Simulation summary

LAK on r²SCAN geometries run on amorphous multicomponent oxide with In, Ga and Zn cations in a mole ratio of 1:3:6, Ga atom (bonded to 4 O; 2.52 Å from the defect) at an O vacancy holding one H (charge -1; as H on metal; the missing O was bonded to 4 Zn; nearest metals Zn at 1.6 Å, Zn at 1.8 Å, Zn at 1.8 Å, Zn at 2.3 Å and Zn at 3.1 Å) (remark: such values missed their lab check; a learned potential made the glass; metals trap two of the electrons, and in HSE06 such forms are almost never as stable as charge +1) finished: ⁷¹Ga QCC (C_Q) = -10.9 MHz